Calculated properties

Compound & System & Functional & Remark & Change in adsorption energy from the clean surface (positive if weaker) [eV] \\
\hline
Mo(N(CH$_3$)$_2$)4* on Mo(321) with a preadsorbed Si coverage of 5.4 nm⁻² & simulation cell of 1.67 nm² in the surface plane & r2SCAN+rVV10//rev-vdW-DF2 & the same calculation in rev-vdW-DF2 missed its lab check on clean surfaces; an adsorbed state may be short-lived; the clean surface was searched harder than the layer; it binds differently on the clean surface & 3.36 \\